DFT results

We ran GGA-PBEsol on a (11-20) slab of Al2InBP4 [P3m1, trigonal] (9.4 Å film) and found that its ionization potential is 5.01 eV. When LaY3Al8 [P-4m2] is calculated with GGA-PBE, the density of states within about 0.4 eV of the Fermi level is 0.538 states/eV per atom and the energy of mixing from YAl2 and LaAl2 in the Fd-3m structure is 13.48 meV/atom. We ran SCAN on arsenic on the carbon site (next to 1 Si and 3 Ta) in TaSiC2 [P3m1, trigonal] (25% As) (remark: doubtful) and found that its density of states within about 0.4 eV of the Fermi level is 0.301 states/eV per atom. We ran r²SCAN on a neutral oxygen vacancy defect (site 1 of 3) in ordered Ta0.25Nb0.75O2 [Cmmm, orthorhombic] (24-atom cell) and found that its mean outward shift of the defect site's first shell of neighbours is -0.256 Å and its largest shift of a host atom is 0.400 Å. When the (110) surface of Li2LuIn [Fm-3m] (9.6 Å film) is calculated with rev-vdW-DF2 (remark: doubtful: it includes the strain energy of another functional's geometry), the surface energy is 1.04 J/m². When V substituting for Zr in a sheet of TiZrNTe2 (1 in 7) is calculated with GGA-PBEsol, the substitution energy is 1.50 eV. When a (11-20) slab of NbTaN [P3m1, trigonal] (6.2 Å film) is calculated with AM05, the work function is 3.05 eV. When Se2S [C2] is calculated with PET-OMAD-S+D3(BJ) (machine-learned potential) (remark: doubtful: it relaxed to a cell whose proportions differ from the given one's by over 8%), the volume is 21.3 Å³ per atom. We ran GGA-PBEsol on a neutral tin vacancy defect in cadmium metastannate (CdSnO3) [C2/m, monoclinic] (30-atom cell) and found that its net spin moment of the cell is 4 μB and its largest spin moment on one atom is 0.803 μB. We ran GGA-PBEsol on Sn2GeN4 [I-42d, tetragonal] and found that its volume is 12.7 Å³ per atom. When a (11-20) slab of Ga2NAs [P3m1, trigonal] (7.1 Å film) is calculated with GGA-PBEsol, the electron affinity is 4.37 eV. When TlRbCl3 [Fm-3m, cubic] is calculated with GGA-PBEsol, the formation energy is -1.30 eV per atom. We ran GGA-PBE on sulfur on the arsenic site in pyrite-type platinum diarsenide (6.25% S) and found that its lattice constant a is 6.059 Å, its mean distance from the doped site to its 4 nearest neighbours is 2.495 Å and its change in volume per atom is 0.051 %. We ran GGA-PBE on a (100) slab of alpha-magnesium dihydride [P4_2/mnm, tetragonal] (11.3 Å film) and found that its distance between the film's outermost nuclei is 11.04 Å and its shortest distance between two atoms is 1.881 Å. When ordered Ga0.4Al0.6As [Cm, monoclinic] is calculated with GGA-PBEsol (remark: doubtful: it relaxed to a cell whose proportions differ from the given one's by over 8%), the hole mass (harmonic mean over directions) is 0.154 m_e. We ran PET-OMat-S (machine-learned potential) on a (100) slab of lithium cobalt(II) phosphate (LiCoPO4) [I-4, tetragonal] (7.1 Å film) and found that its surface energy is 0.63 J/m². When the neutral lithium interstitial in ordered K0.5Na0.5BrF4 [I422, tetragonal] (24-atom cell) is calculated with revPBE+D3(BJ), the net spin moment of the cell is 1 μB and the largest spin moment on one atom is 0.573 μB. When Zr4Ni3PdSn4 [P-43m] is calculated with GGA-PBE, the density is 7.765 g/cm³, the mean distance to the nearest neighbour is 2.679 Å, the lattice constant a is 6.214 Å, the mean distance from Ni to its 8 nearest neighbours is 2.676 Å and the mean distance from Pd to its 8 nearest neighbours is 2.736 Å. When Sn5MgO6 [Cm, monoclinic] is calculated with HSE03, the calculated band gap is 1.16 eV. When a neutral Ca-on-Y antisite (3-fold site) in Ca2Y2CAs2 [P-6m2] (28-atom cell) is calculated with GGA-PBEsol, the mean outward shift of the defect site's first shell of neighbours is 0.103 Å and the largest shift of a host atom is 0.103 Å. We ran LDA (VWN) on Nb substituting for Sn (next to 6 Se) in Sn2SSe3 [P-3m1] (25% Nb) and found that its calculated gap between filled and empty levels is 0.000 eV. When tantalum on the zirconium site in Zr2PbMgS6 [Pm, monoclinic] (1 in 6) is calculated with optB88-vdW (remark: doubtful: it includes the strain energy of another functional's geometry), the substitution energy is 2.22 eV. When the (001) surface of LiF [Fm-3m] (4.0 Å film) is calculated with PET-OMAD-S+D3(BJ) (machine-learned potential), the surface energy is 0.67 J/m². As measured, LiF (Fm-3m) has a surface energy of 0.34 J/m² (experimental). We ran r²SCAN+rVV10 on the (100) surface of SnSi2CGe2 [Imm2] (3.8 Å film) and found that its electron affinity is 4.17 eV.